Calculated properties

DyYV2O8 (I-4m2) by DFT-r2SCAN → magnetic moment 0.42 μB/atom